crystal	space group	theory	bulk modulus B0 [GPa]
zirconium manganese iridium germanide (ZrMnIrGe)	F4̄3m, cubic	HISS	220
ScB₃N₄	P4̄3m, cubic	SG4	275